- C14 HfAl2 (space group #194): r2SCAN, for the best-conducting or the mean polarisation energy of the lowest plasmon for the best-conducting or the mean polarisation 17.35 eV
- rhombohedral Li2Pd2Bi (space group #166): r2SCAN, for the best-conducting or the mean polarisation energy of the lowest plasmon for the best-conducting or the mean polarisation 13.19 eV
- hexagonal Zr6MoTe2 (space group #189), wavelength: 633, thickness: 10: PBEsol, for the best-conducting or the mean polarisation (remark: above a zero of ε1 at 0.60 eV that is too damped to count) energy of the lowest plasmon for the best-conducting or the mean polarisation 17.75 eV
- tetragonal BaPd2P2 (space group #123): r2SCAN+rVV10, for the best-conducting or the mean polarisation (remark: above a zero of ε1 at 1.91 eV that is too damped to count) energy of the lowest plasmon for the best-conducting or the mean polarisation 12.69 eV
- hexagonal BaCd5 (space group #191), wavelength: 250, thickness: 10: PBEsol, for the best-conducting or the mean polarisation energy of the lowest plasmon for the best-conducting or the mean polarisation 7.83 eV
- orthorhombic SrMoO2N (space group #51): r2SCAN, for the best-conducting or the mean polarisation energy of the lowest plasmon for the best-conducting or the mean polarisation 2.08 eV
- cubic NaBaSb6 (space group #225), wavelength: 633, thickness: 10: PBEsol, for the best-conducting or the mean polarisation energy of the lowest plasmon for the best-conducting or the mean polarisation 14.27 eV
- A15 Nb3Sb: r2SCAN, for the best-conducting or the mean polarisation energy of the lowest plasmon for the best-conducting or the mean polarisation 20.69 eV
- Na8Ga26N25 (space group P3m1), wavelength: 633, thickness: 10: r2SCAN, for the best-conducting or the mean polarisation energy of the lowest plasmon for the best-conducting or the mean polarisation 1.93 eV
- Li2Mg2Ga5Al (space group R3m): r2SCAN, for the best-conducting or the mean polarisation (remark: above a zero of ε1 at 0.87 eV that is too damped to count) energy of the lowest plasmon for the best-conducting or the mean polarisation 13.71 eV
- rhombohedral CsAu3 (space group #148): r2SCAN, for the best-conducting or the mean polarisation energy of the lowest plasmon for the best-conducting or the mean polarisation 6.02 eV
- rhombohedral Ti4MoC5 (space group #166): r2SCAN, for the best-conducting or the mean polarisation energy of the lowest plasmon for the best-conducting or the mean polarisation 12.25 eV
- hexagonal Zr2SnN (space group #194), wavelength: 633, thickness: 10: r2SCAN+rVV10, for the best-conducting or the mean polarisation energy of the lowest plasmon for the best-conducting or the mean polarisation 14.80 eV
- rhombohedral Sr3Ag4I (space group #166): r2SCAN+rVV10, for the best-conducting or the mean polarisation energy of the lowest plasmon for the best-conducting or the mean polarisation 3.64 eV
- tetragonal Na2Sr2Hg (space group #139), wavelength: 633, thickness: 10: PBEsol, for the best-conducting or the mean polarisation energy of the lowest plasmon for the best-conducting or the mean polarisation 6.70 eV
- NaHgSn (space group P63/mmc): r2SCAN+rVV10, for the best-conducting or the mean polarisation energy of the lowest plasmon for the best-conducting or the mean polarisation 4.65 eV
- hexagonal Ga3TaSi2N4 (space group #187): r2SCAN+rVV10, for the best-conducting or the mean polarisation energy of the lowest plasmon for the best-conducting or the mean polarisation 16.81 eV
- tetragonal BaPd2P4 (space group #139): r2SCAN+rVV10, for the best-conducting or the mean polarisation energy of the lowest plasmon for the best-conducting or the mean polarisation 14.14 eV
- CaNiGa2 (space group Cmcm): r2SCAN, for the best-conducting or the mean polarisation energy of the lowest plasmon for the best-conducting or the mean polarisation 13.66 eV
- orthorhombic CoSbTe (space group #31): r2SCAN, for the best-conducting or the mean polarisation (remark: above a zero of ε1 at 0.46 eV that is too damped to count) energy of the lowest plasmon for the best-conducting or the mean polarisation 18.57 eV
- NiSi2 (space group Fm-3m): r2SCAN, for the best-conducting or the mean polarisation (remark: above a zero of ε1 at 1.45 eV that is too damped to count) energy of the lowest plasmon for the best-conducting or the mean polarisation 20.03 eV
- tetragonal BaSb2Po5 (space group #123): r2SCAN, for the best-conducting or the mean polarisation energy of the lowest plasmon for the best-conducting or the mean polarisation 4.26 eV
- Sr6PdPt (space group P312), wavelength: 633, thickness: 10: PBE, for the best-conducting or the mean polarisation energy of the lowest plasmon for the best-conducting or the mean polarisation 6.19 eV
- BaRh2Al2 (space group I4/mmm), wavelength: 633, thickness: 10: PBEsol, for the best-conducting or the mean polarisation energy of the lowest plasmon for the best-conducting or the mean polarisation 11.66 eV
- Li2Pd2Sn (space group R-3m): r2SCAN, for the best-conducting or the mean polarisation (remark: above a zero of ε1 at 4.32 eV that is too damped to count) energy of the lowest plasmon for the best-conducting or the mean polarisation 12.69 eV
- tetragonal ThPtSi (space group #109): r2SCAN, for the best-conducting or the mean polarisation energy of the lowest plasmon for the best-conducting or the mean polarisation 15.14 eV
- tetragonal Ca3MgCd4Zn2 (space group #127), wavelength: 633, thickness: 10: PBEsol, for the best-conducting or the mean polarisation energy of the lowest plasmon for the best-conducting or the mean polarisation 9.59 eV
- cubic PtCdSb (space group #216): r2SCAN, for the best-conducting or the mean polarisation energy of the lowest plasmon for the best-conducting or the mean polarisation 12.42 eV
- cubic MgRhCuSn (space group #216): r2SCAN+rVV10, for the best-conducting or the mean polarisation energy of the lowest plasmon for the best-conducting or the mean polarisation 16.66 eV